{"compound": "trigonal Be2CdMgS4", "space_group": "P3m1", "method": "WC", "formation energy [eV per atom]": -0.96}
{"compound": "tetragonal SnLi2MgSe4", "space_group": "I-4", "method": "HSE06", "formation energy [eV per atom]": -1.07}